gaseous TiF(OH)2 (name: fluorodihydroxotitanium) was studied in CCSD(T)//ωB97X-D3(BJ) (remark: not checked against measurements; a large triples correction), where its vertical ionization potential equals 8.25 eV.

an isolated pair of neutral Ne and Au atoms (lowest electronic state found) was studied in scalar-relativistic r2SCAN, where its ε_HOMO(R = 0.25 Å) equals -2.38 eV, its ε_HOMO(R = 0.3 Å) equals -1.86 eV, its ε_HOMO(R = 0.35 Å) equals -2.31 eV, its ε_HOMO(R = 0.4 Å) equals -2.99 eV, its ε_HOMO(R = 0.45 Å) equals -4.14 eV and its ε_HOMO(R = 0.5 Å) equals -4.59 eV.

Within ωB97M-V//ωB97X-D3(BJ), gaseous SbCl2 (name: antimony dichloride) (remark: not checked against measurements; a ground state's spin is unsure) is found to have an adiabatic electron affinity of 1.88 eV and a VDE of the anion of 2.00 eV.

Within RPBE, the B interstitial (B_{i}) in δ-TiN (in the energetically most favorable arrangement on its migration route) (remark: a rival form or path lies close; not checked against measurements) is found to have a relaxation volume of 9.6 Å3.

Within r²SCAN, an unsupported Ø 1.28 nm nanowire with [001] axial orientation, made of MoSi2 (No. 139) (75-atom Mo25Si50 repeat unit, axial transport at 300 K, atomic-sphere projection) (remark: magnetic here, unlike the bulk, perhaps spuriously; functionals differ widely on its moments; its moments gain little, and may vanish with more k-points; the k-mesh may miscount a channel) is found to have a G_undercoordinated/G_total (ballistic) of 90.0 %.

Within LAK on r2SCAN geometries, an O atom (of a hydroxyl; neighbours Ga at 1.95 Å (which has 4 O), Ga at 2.17 Å (5 O), Zn at 2.20 Å (5 O); H at 0.976 Å; 0.98 Å from the defect) at interstitial H (charge +1; as a hydroxyl; nearest metals Ga at 2.4 Å, Ga at 2.6 Å, Zn at 2.6 Å, Zn at 2.9 Å and Ga at 3.0 Å) in low-density a-InGaZnO4 (ρ = 5.53 g/cm³) (remark: such values missed their lab check; a learned potential made the glass; the sign means little, as η is near 1) is found to have a C_Q (e²qQ/h) of ¹⁷O of -6.39 MHz and a quadrupolar asymmetry parameter ηQ of 0.88.

Within RPBE//r2SCAN+rVV10, the reaction Si2H6(g) → Si2H5* + H* (dissociative adsorption) at the two atoms of one dimer (bare Si and bare Si) on clean Si0.25Ge0.75(001)-(2×1) strained to Si (−3.0%) (2.36 nm² surface cell) (remark: not checked against measurements; one random arrangement of the alloy) is found to have an adsorption energy before reaction, E(adsorbed) − E(separated) of 0.19 eV and an energy change on going from the separated reactants to the product of -1.48 eV.

Within PBEsol + Boltzmann transport with a constant mean free path, Mg (No. 229) (r2SCAN-relaxed structure) (remark: the same calculation in r2SCAN missed its lab check; the lattice has imaginary phonons at 295 K in one or more functionals) is found to have an ordinary RH (295 K, B → 0) of -0.629 ×10⁻¹⁰ m³/C.

Within transition-state theory on r2SCAN+rVV10, a single Ru adatom on F-terminated Si(111) (one F per surface Si atom) (remark: this method missed its lab check on barriers; the search for paths was incomplete; a saddle lies slightly off the traced path; it lies within the top layers, so is no ordinary adatom; may depend on the cell and k-mesh; assumes that the spin changes freely along the path; an idealized termination; the prefactor is assumed, and may be tenfold off) is found to have a hopping rate per path in the easiest direction at 25 °C of 1.1e-16 s⁻¹, a hopping rate per path in the easiest direction at 100 °C of 8e-11 s⁻¹, a hopping rate per path in the easiest direction at 250 °C of 0.00044 s⁻¹ and a hopping rate per path in the easiest direction at 400 °C of 2.5 s⁻¹.

Within rev-vdW-DF2//r2SCAN+rVV10, bis(cyclopentadienyl)ruthenium adsorbed on a full inhibitor layer of acetic acid (bound by AcOH → C2H3O2* + ½ H2; 6.7 per nm²), less one molecule per cell, on bare Cu(111) (1.48 nm² cell) (remark: not checked against measurements) is found to have an E_ads of the molecule (negative = bound) of -0.50 eV.

gaseous HfF2(NH2) (name: amidodifluorohafnium) was studied in ωB97X-D3(BJ), where its charge on the Hf atom from Hirshfeld population analysis (HPA) equals 0.74 e, its Hirshfeld charge on each F atom equals -0.29 e, its amido ligand charge (Hirshfeld) equals -0.15 e, its Hirshfeld Nα − Nβ for the Hf atom equals 0.96, its Hirshfeld spin density on each fluorine atom equals 0.01 and its Hirshfeld spin population of the amido group equals 0.02.

Within ωB97M-V//ωB97X-D3(BJ), gaseous RhH(OAc) (name: (acetato)hydridorhodium) (remark: not checked against measurements) is found to have an ionization energy (adiabatic) of 7.91 eV.

Within r2SCAN+rVV10, a full inhibitor layer of (dimethylamino)trimethylsilane (bound by SiMe3(NMe2) → SiC3H9* + C2H6N*) on bare C54-TiSi2(001) slab (1.57 nm² supercell, coverage of 1.3 molecules/nm²) (remark: the slab has a lower form) is found to have an electronic work function (eWF) of 2.90 eV.

Within HSE06 on r2SCAN geometries, Si on N's site at the inversion domain boundary of the type IDB* on (10-10) in AlN (P63mc) (charge -1) (remark: not checked against measurements) is found to have a segregation energy at the site closest to the fault plane (negative = bound) of 0.070 eV and an E_seg at the most stable site near the fault, negative for binding of -0.014 eV.

a free-standing (112) film of 8 cation layers cut from tetragonal (P42/nmc) Hf0.5Zr0.5O2 (indexed on a 3.6 × 3.6 × 5.2 Å cell, Hf and Zr in alternate planes, at +1.5% biaxial strain, bare) was studied in HSE06 on r2SCAN+rVV10 geometries (remark: not checked against measurements), where its total energy of the uncleaved crystal at matching strain relative to that of undeformed monoclinic bulk (space group P21/c) equals 138.0 meV per cation.

Within RPBE//rev-vdW-DF2, the dissociation of SiH3OC(CH3)(CHC(CH3)(O))* into acac* and SiH3* on Si-terminated IrSi(011) (b < a < c setting) (acac: acetylacetonate) (remark: a lower, chelated state may have been missed; the path may rise further; it probably has a faster way to split; only an estimate, as no saddle converged; further bonds break past the saddle) is found to have an Ea from the adsorbed reactant of 0.92 eV.

dissociative ionization of gaseous AlCl3(PH3) by electron impact to give AlCl3 + PH3⁺ + 2 e⁻ was studied in CCSD(T)//ωB97X-D3(BJ) (remark: not checked against measurements), where its reaction threshold energy from thermochemistry at 0 K equals 10.57 eV.

Within r2SCAN+rVV10, a single Hf adatom on Hf(0001) (remark: this method missed its lab check on barriers; the slab's magnetism may be an artefact) is found to have an Ed (hopping, easiest direction) of 0.082 eV.

A free-standing (100) nanofilm (thickness 0.77 nm) of Ir (No. 225) (4 atomic layers thick, top surface covered by an ordered nitrogen overlayer at 6.7 atoms nm⁻²) was studied in RPBE on rescaled r2SCAN geometries (remark: not checked against measurements), where its E_ads per N atom (vs. ½ N2, negative = exothermic, ZPE excluded) equals 0.23 eV.

an isolated pair of neutral S atoms (lowest electronic state found, classical scattering by the repulsive part of the potential, by centre-of-mass energy) was studied in scalar-relativistic LDA (remark: not checked against measurements), where its transport cross section at 100 eV equals 3.13 Å², its transport cross section at 300 eV equals 1.74 Å², its transport cross section at 1000 eV equals 0.768 Å² and its transport cross section at 3000 eV equals 0.326 Å².

Within HSE06 on r2SCAN geometries, an O atom (bonded to 3 In and 1 Ga at 1.86 to 2.35 Å) in amorphous In-Ga-Zn oxide (In:Ga:Zn = 5:1:6) (defect-free, quenched sample 2) (remark: such values missed their lab check; a learned potential made the glass) is found to have a C_Q (e²qQ/h) of ¹⁷O of 3.45 MHz.

Within HSE06-D3//r2SCAN+rVV10, AlCl3 on hydroxyl-covered monoclinic HfO2 (-111) with μ1-OH, bridging OH and H2O densities of 2.3, 2.3 and 2.3 nm⁻², respectively (0.76 intact molecules per nm²) (remark: not checked against measurements; a bond of the surface opens) is found to have an adsorption energy per half Al2Cl6 molecule consumed, free Al2Cl6 as reference of -2.49 eV.

Ni3Sn (No. 59) (crystal structure from r2SCAN, cell edges a, c, b in order of increasing length) was studied in LAK, where its average Fermi velocity equals 4.24 ×10⁵ m/s.

the O site occupied by C in a stack of amorphous Al2O3 between two Mo(110) contacts with an extra 6.2 O per nm² (3-fold Al-coordinated site in a-Al2O3, 8.9 Å from the electrode's outermost plane at interface 1, 8.9×10¹³ cm⁻²) was studied in LAK (remark: one site in one model), where its defect charge state q at the Fermi level of the electrode equals -1 e, its ΔN_Bader of the electrode due to the defect (positive for electrons gained) equals -0.46 and its carbon Bader charge equals -2.35 e.